Calculated properties

HSE06 hybrid DFT predicts that CsTlAl2O4 (F-43m) has a ΔHf of -2.3 eV per atom. r2SCAN meta-GGA predicts that NaAg₂AlF₆ (#148) has a ΔHf of -2.7 eV per atom. HSE06 hybrid DFT predicts that NaLiHgO2 (P4/nmm) has a ΔHf of -1.2 eV per atom. r2SCAN meta-GGA predicts that TiTc₃Ir₃B₃ (#186) has a ΔHf of -0.4 eV per atom. r2SCAN meta-GGA gives GdRuB₄ (#65) a ΔHf of -0.6 eV per atom. r2SCAN meta-GGA gives FeSbO₄ (#13) a ΔHf of -1.6 eV per atom. r2SCAN+U predicts that Li₅Ni₁₃O₁₈ (#12) has a ΔHf of -1.4 eV per atom. r2SCAN meta-GGA gives CoWN₂ (#194) a ΔHf of -0.2 eV per atom.